Calculated properties

PBE0@PBE run on Mo2SeTe3 [P-6m2] finished: calculated smallest direct gap = 1.620 eV
PET-OMAD-S (machine-learned potential) run on GeSn3 [P2/m] finished: elastic Debye temperature = 193.5 K
PBE run on In2SeS, atomically thin sheet, ε_biax = +1% in plane finished: mean electron mass = 0.21 electron masses
Stillinger-Weber (force field) run on Zn7S4Se3 [R3m], -0.8% biaxial strain in the (0001) plane finished: energy relative to the unstrained cell = 1.133 meV/atom, mean in-plane stress, positive in tension = -1.092 GPa
MS2 run on InGaSe3 [R32] (remark: doubtful) finished: density of states within about 0.2 eV of the Fermi level = 0.016 states/eV per atom
LDA run on Pt3Ag [Cmmm] finished: density of states within about 0.2 eV of the Fermi level = 0.883 states/eV per atom
LDA run on SrPbCl4 [R-3m] finished: bulk modulus = 48 GPa
r²SCAN+D3(BJ) run on TaNbW2S8 [P1] finished: longest distance from Ta to its first shell of neighbours = 2.464 Å
PBE run on NaMgAs [P4/nmm], uniaxial [001] strain of +0.75% (remark: doubtful) finished: static permittivity = 19
PBE+U run on CuFePO4 [Pnma] finished: lattice constant a = 12.83 Å, lattice constant b = 6.223 Å, lattice constant c = 4.842 Å
SevenNet-l3i5 (machine-learned potential) run on HfGe2SiO8 [P2/m] finished: volume = 10 Å³ per atom
PBEsol run on SnGeN2 [I-42d], under 4 GPa pressure finished: density of states within about 0.2 eV of the Fermi level = 0.023 states/eV per atom
HSE06 run on Be3CdO4 [I-42m] finished: calculated band gap = 4.7 eV
MS2 run on CaH2O2, atomically thin sheet, at the lattice parameters of CdH2O2 finished: calculated smallest direct gap = 4.197 eV
r²SCAN run on MgCdZn2Si2O8 [C2] finished: mean electron mass = 0.37 electron masses
r²SCAN run on Ba2SrHf3O9 [Cmmm] (remark: doubtful: it includes the strain energy of another functional's geometry) finished: energy of formation = -3.7 eV per atom